{"compound": "hexagonal Sr5(O2)(PO4)3", "space_group": "P63/m", "method": "r2SCAN meta-GGA", "crystallographic density Dx [g/cm^3]": 4.16}
{"compound": "rhombohedral Mg4RhPd2Ag", "space_group": "R-3m", "method": "r2SCAN meta-GGA", "remark": "elastically unstable", "crystallographic density Dx [g/cm^3]": 6.79}
{"compound": "LaY2Co9", "space_group": "R-3m", "method": "r2SCAN meta-GGA", "remark": "elastically unstable", "crystallographic density Dx [g/cm^3]": 7.76}
{"compound": "CuAu4Ga2", "space_group": "R-3m", "method": "r2SCAN meta-GGA", "crystallographic density Dx [g/cm^3]": 14}
{"compound": "tetragonal WOCl3", "space_group": "P42/mnm", "method": "r2SCAN+U+rVV10", "crystallographic density Dx [g/cm^3]": 4.59}
{"compound": "orthorhombic Ca3AgO4", "space_group": "Cmmm", "method": "r2SCAN meta-GGA", "crystallographic density Dx [g/cm^3]": 4.48}
{"compound": "orthorhombic GeO", "space_group": "Pbcm", "method": "r2SCAN+rVV10", "crystallographic density Dx [g/cm^3]": 4.96}
{"compound": "tetragonal Mg4Pd5Cu", "space_group": "P4/mmm", "method": "r2SCAN meta-GGA", "remark": "elastically unstable", "crystallographic density Dx [g/cm^3]": 7.61}
{"compound": "monoclinic CoCu5", "space_group": "C2/m", "method": "r2SCAN meta-GGA", "crystallographic density Dx [g/cm^3]": 9.12}
{"compound": "hexagonal K5AuP2", "space_group": "P63/mmc", "method": "r2SCAN+rVV10", "remark": "elastically unstable", "crystallographic density Dx [g/cm^3]": 2.98}
{"compound": "tetragonal La2Cu2O2TeSe", "space_group": "P4mm", "method": "r2SCAN meta-GGA", "crystallographic density Dx [g/cm^3]": 6.92}
{"compound": "monoclinic Sn(SeO3)2", "space_group": "P21/c", "observed": "density = 4.68 g/cm³ (β, monoclinic, single crystal, calculated from X-ray cell)", "method": "r2SCAN meta-GGA", "crystallographic density Dx [g/cm^3]": 4.57}